DFT results

ordered Sn0.5Si0.5O2 (No. 20), biaxial ε∥ = +2%, (001) plane; PBEsol; strain energy 0.378 meV per atom; half-trace of the in-plane stress tensor (compression negative) 0.411 GPa
yttrium scandium nitride YSc2N3 (No. 164), under uniaxial strain of +1.6% in the [1-100] direction; PBE; strain energy 3.168 meV per atom; uniaxial stress σ (positive in tension) 5.045 GPa
Bi3SbTe6 (No. 160), biaxial ε∥ = +1%, (001) plane; PET-OMat-S+D3(BJ) (machine-learned potential); strain energy 0.980 meV per atom; half-trace of the in-plane stress tensor (compression negative) 0.470 GPa
tetragonal stannous fluoride, [001] axis strained by +4.5%, remaining dimensions unchanged; PET-OMat-S (machine-learned potential); strain energy 2.225 meV per atom; uniaxial stress σ (positive in tension) 0.705 GPa
ordered Cd0.5Hg0.5O (No. 123), (001) biaxial strain, ε∥ = +2.4%, ε⊥ = 0; MACE-MPA-0 (machine-learned potential); strain energy 12.04 meV per atom; half-trace of the in-plane stress tensor (compression negative) 5.265 GPa
SnGe3Se2Te2 (Pm), -2% biaxial strain in the (001) plane; rev-vdW-DF2; strain energy 7.549 meV per atom; half-trace of the in-plane stress tensor (compression negative) -2.279 GPa
lithium copper zirconium antimonide LiCuZr4Sb6 (No. 121), under uniaxial strain of -3% in the [110] direction; PET-OMat-S (machine-learned potential); strain energy 3.835 meV per atom; uniaxial stress σ (positive in tension) -1.798 GPa
Zr4HfO10 (R-3m), +2% biaxial strain in the (0001) plane; PET-OMAD-S (machine-learned potential); strain energy 7.919 meV per atom; half-trace of the in-plane stress tensor (compression negative) 5.705 GPa
indium oxide (In2O3) (No. 148), [0001], [11-20] shear strain component = +3.6%; MACE-MPA-0 (machine-learned potential); strain energy 2.550 meV per atom; τ_shear 1.615 GPa
ordered Hf0.25Ti0.25Zr0.5O2 (No. 111), under uniaxial strain of +3% in the [001] direction; PET-MAD-S 1.6 (machine-learned potential); strain energy 6.987 meV per atom; uniaxial stress σ (positive in tension) 6.371 GPa
ordered Sb2Se1.5Te1.5 (No. 2), biaxial ε∥ = -1%, (001) plane; r²SCAN+D3(BJ); strain energy 1.657 meV per atom; half-trace of the in-plane stress tensor (compression negative) -0.868 GPa
sodium indium selenide NaInSe2 (No. 166), under uniaxial strain of +1.2% in the [1-100] direction; revPBE+D3(BJ); strain energy 0.809 meV per atom; uniaxial stress σ (positive in tension) 0.922 GPa
NaYAsBr (R3m), -1% biaxial strain in the (0001) plane; PBE; strain energy 1.571 meV per atom; half-trace of the in-plane stress tensor (compression negative) -0.823 GPa
ordered W0.25Mo0.75S1.25Se0.75 (No. 8), biaxial ε∥ = -1.5%, (100) plane; PET-MAD-S 1.6+D3(BJ) (machine-learned potential); strain energy 6.998 meV per atom; half-trace of the in-plane stress tensor (compression negative) -4.021 GPa
Ag2Cu3InSn2 intermetallic (No. 6), biaxial ε∥ = -2%, (100) plane; PET-OMAD-S (machine-learned potential); strain energy 3.703 meV per atom; half-trace of the in-plane stress tensor (compression negative) -1.660 GPa
scandium aluminum oxide ScAl3O6 (No. 8), biaxial ε∥ = +3.6%, (100) plane; WC; strain energy 22.48 meV per atom; half-trace of the in-plane stress tensor (compression negative) 9.473 GPa
Ba2ZrTiO6 (Fm-3m), -1.5% uniaxial strain along [111]; rigid-ion Morse (force field); strain energy 2.551 meV per atom; uniaxial stress σ (positive in tension) -3.982 GPa
Sc4InN5 (R-3m), -0.8% biaxial strain in the (0001) plane; BLYP; strain energy 2.147 meV per atom; half-trace of the in-plane stress tensor (compression negative) -3.577 GPa
GeBr4 (P-43m), +4.5% biaxial strain in the (001) plane, other dimensions held; SevenNet-0+D3(BJ) (machine-learned potential); strain energy 4.525 meV per atom; half-trace of the in-plane stress tensor (compression negative) 0.357 GPa
quartz (silica) (No. 154), under uniaxial strain of +2% in the [0001] direction; Vashishta (force field); strain energy 0.984 meV per atom; uniaxial stress σ (positive in tension) 1.238 GPa
ordered Mg1.5Zn0.5SnO4 (No. 166), under uniaxial strain of +1.6% in the [0001] direction; PBEsol; strain energy 1.922 meV per atom; uniaxial stress σ (positive in tension) 3.616 GPa
ordered HfS0.5SeTe0.5 (No. 156), [11-20], [0001] shear strain component = +1.12%; PBE+D3(BJ); strain energy 0.134 meV per atom; τ_shear 0.157 GPa
barium molybdenum sulfide BaMoS4 (No. 88), [001] axis strained by -3%, remaining dimensions unchanged; PET-MAD-S 1.6+D3(BJ) (machine-learned potential); strain energy 4.409 meV per atom; uniaxial stress σ (positive in tension) -1.774 GPa
Sn2GeTe3 (No. 164), [1-100], [0001] shear strain component = +3.6%; PET-OMat-S (machine-learned potential); strain energy 5.224 meV per atom; τ_shear 1.523 GPa
ordered In1.5Ga0.5O3 (No. 146), biaxial ε∥ = -1.2%, (0001) plane; r²SCAN+D3(BJ); strain energy 3.940 meV per atom; half-trace of the in-plane stress tensor (compression negative) -4.546 GPa
ordered Cd0.5Hg0.5S0.5Te0.5 (No. 156), under uniaxial strain of +2.4% in the [0001] direction; MACE-MPA-0 (machine-learned potential); strain energy 2.773 meV per atom; uniaxial stress σ (positive in tension) 1.180 GPa
ordered Hg0.5Zn0.5Te (No. 115), under uniaxial strain of -2.25% in the [110] direction; PET-OMat-S+D3(BJ) (machine-learned potential); strain energy 1.216 meV per atom; uniaxial stress σ (positive in tension) -0.555 GPa
Al2AsSb (R3m), +0.75% biaxial strain in the (0001) plane; r2SCAN; strain energy 1.245 meV per atom; half-trace of the in-plane stress tensor (compression negative) 1.031 GPa
aluminum antimonide (AlSb), biaxial ε∥ = -1.2%, (001) plane; PET-MAD-S 1.6+D3(BJ) (machine-learned potential); strain energy 1.812 meV per atom; half-trace of the in-plane stress tensor (compression negative) -0.851 GPa
B6N5P (No. 146), biaxial ε∥ = -2.4%, (0001) plane; PET-OMat-S (machine-learned potential); strain energy 22.57 meV per atom; half-trace of the in-plane stress tensor (compression negative) -22.88 GPa
Mg3InGaO6 (R3m), -1.5% uniaxial strain along [0001]; MACE-MPA-0 (machine-learned potential); strain energy 1.375 meV per atom; uniaxial stress σ (positive in tension) -2.371 GPa
tantalum vanadium oxide TaVO5 (No. 31), (010) biaxial strain, ε∥ = +1.6%, ε⊥ = 0; PBE; strain energy 7.980 meV per atom; half-trace of the in-plane stress tensor (compression negative) 5.718 GPa